Computed values

Task: estimate the DFT-LDA result for wurtzite-type AlN doped with hafnium on 8.33% of the cation sites and carbon on 8.33% of the anion sites (stress-free, Al₄₄Hf₄C₄N₄₄ SQS supercell, one configuration) (remark: the same calculation in r2SCAN+rVV10 missed its lab check).
Answer: optical dielectric constant normal to the c-axis 5.00 and extraordinary component of the high-frequency dielectric tensor, E ∥ c 5.41

Task: estimate the HSE result for wurtzite-structure GaN containing 4.17 at.% magnesium and 4.17 at.% hafnium relative to total cations (stress-free, Ga₄₄Mg₂Hf₂N₄₈ SQS supercell, one configuration) (remark: the same calculation in r2SCAN+rVV10 missed its lab check).
Answer: optical dielectric constant normal to the c-axis 5.12 and extraordinary component of the high-frequency dielectric tensor, E ∥ c 5.28